Calculated properties

derived from HSE06, and from the study of self-trapping (r²SCAN, with the carrier's self-interaction removed), with any spin-orbit correction predicts that Sr2Al(CO3)F5 (P21/c) has a calculated conduction band minimum relative to the small hole polaron level, with any spin-orbit correction to Eg of 4.62 eV.

derived from HSE06, and from the study of self-trapping (r²SCAN, with the carrier's self-interaction removed), with any spin-orbit correction gives β-TaON a calculated conduction band minimum relative to the small hole polaron level, with any spin-orbit correction to Eg of 2.42 eV.

derived from HSE06, and from the study of self-trapping (r²SCAN, with the carrier's self-interaction removed), with any spin-orbit correction predicts that schafarzikite-type MgSb2O4 has a calculated conduction band minimum relative to the small hole polaron level, with any spin-orbit correction to Eg of 2.47 eV.

derived from HSE06, and from the study of self-trapping (r²SCAN, with the carrier's self-interaction removed), with any spin-orbit correction gives InO2H (Pmn21, no. 31) a calculated conduction band minimum relative to the small hole polaron level, with any spin-orbit correction to Eg of 1.87 eV.

derived from HSE06, and from the study of self-trapping (r²SCAN, with the carrier's self-interaction removed), with any spin-orbit correction predicts that Ti4CaSr3O12 (C2, no. 5) has a calculated conduction band minimum relative to the small hole polaron level, with any spin-orbit correction to Eg of 2.39 eV.

derived from HSE06, and from the study of self-trapping (r²SCAN, with the carrier's self-interaction removed), with any spin-orbit correction gives monoclinic NbInO4 a calculated conduction band minimum relative to the small hole polaron level, with any spin-orbit correction to Eg of 3.14 eV.

derived from HSE06, and from the study of self-trapping (r²SCAN, with the carrier's self-interaction removed), with any spin-orbit correction gives Ba3Al3N5 (P-1) a calculated conduction band minimum relative to the small hole polaron level, with any spin-orbit correction to Eg of 1.78 eV.

derived from HSE06, and from the study of self-trapping (r²SCAN+rVV10, with the carrier's self-interaction removed), with any spin-orbit correction gives Mg3Se2S (Cc, no. 9) a calculated conduction band minimum relative to the small hole polaron level, with any spin-orbit correction to Eg of 3.15 eV.

derived from HSE06, and from the study of self-trapping (r²SCAN, with the carrier's self-interaction removed), with any spin-orbit correction gives Al2CaO4 (P21/c, no. 14) a calculated conduction band minimum relative to the small hole polaron level, with any spin-orbit correction to Eg of 3.12 eV.

derived from HSE06, and from the study of self-trapping (r²SCAN+rVV10, with the carrier's self-interaction removed), with any spin-orbit correction gives OF2 (Pnma, no. 62) a calculated conduction band minimum relative to the small hole polaron level, with any spin-orbit correction to Eg of 4.62 eV.

derived from HSE06, and from the study of self-trapping (r²SCAN, with the carrier's self-interaction removed), with any spin-orbit correction predicts that Zn3Rb2S4 (Ibam, no. 72) has a calculated conduction band minimum relative to the small hole polaron level, with any spin-orbit correction to Eg of 2.91 eV.

derived from HSE06, and from the study of self-trapping (r²SCAN+rVV10, with the carrier's self-interaction removed), with any spin-orbit correction gives P4S6 (P21/m, no. 11) a calculated conduction band minimum relative to the small hole polaron level, with any spin-orbit correction to Eg of 2.28 eV.

derived from HSE06, and from the study of self-trapping (r²SCAN+rVV10, with the carrier's self-interaction removed), with any spin-orbit correction gives ZnN6 (P21/c, no. 14) a calculated conduction band minimum relative to the small hole polaron level, with any spin-orbit correction to Eg of 2.71 eV.

derived from HSE06, and from the study of self-trapping (r²SCAN, with the carrier's self-interaction removed), with any spin-orbit correction gives LaBN2 (P-1, no. 2) a calculated conduction band minimum relative to the small hole polaron level, with any spin-orbit correction to Eg of 2.65 eV.

derived from HSE06, and from the study of self-trapping (r²SCAN, with the carrier's self-interaction removed), with any spin-orbit correction predicts that PbRbAsO4 (Pnma, no. 62) has a calculated conduction band minimum relative to the small hole polaron level, with any spin-orbit correction to Eg of 2.19 eV.

derived from HSE06, and from the study of self-trapping (r²SCAN, with the carrier's self-interaction removed), with any spin-orbit correction gives brannerite-type V2MgO6 a calculated conduction band minimum relative to the small hole polaron level, with any spin-orbit correction to Eg of 2.34 eV.